Calculations on InGa3Te3Se (P3m1) (+1.5% biaxial strain in the (0001) plane, other dimensions held) with HSE06+D3 (remark: without LO-TO splitting) yield a top optical phonon of 284 cm⁻¹.
With rVV10, we obtain for Ni5SbTe2 (I4/mmm) (remark: without LO-TO splitting) a top optical phonon of 243 cm⁻¹.
With PBEsol+D3(BJ), we obtain for RbLiH2Cl4 (I422) (remark: without LO-TO splitting) a top optical phonon of 1242 cm⁻¹.
Calculations on Mg2Zn2Se3Te (R3m) with r²SCAN (remark: without LO-TO splitting) yield a top optical phonon of 317 cm⁻¹.
With rVV10, we obtain for CdI2-type platinum dioxide (remark: without LO-TO splitting) a top optical phonon of 536 cm⁻¹. Measurements on PtO2 (P-3m1) find a highest zone-centre phonon of 560 cm⁻¹ (α, Eg, highest of Raman-active modes only, Raman scattering).
Calculations on Zr4S5Se3 (Pm) with GFN1-xTB (tight binding) (remark: doubtful: it relaxed to a cell whose proportions differ from the given one's by over 8%; without LO-TO splitting) yield a top optical phonon of 281 cm⁻¹.
With SevenNet-0 (machine-learned potential), we obtain for Sc2Rh4Cu2B (I4/mmm) (remark: without LO-TO splitting) a top optical phonon of 509 cm⁻¹.
Calculations on SrZnSi (P63/mmc) (on the lattice of BaZnSi) with MACE-MPA-0 (machine-learned potential) (remark: without LO-TO splitting) yield a top optical phonon of 212 cm⁻¹.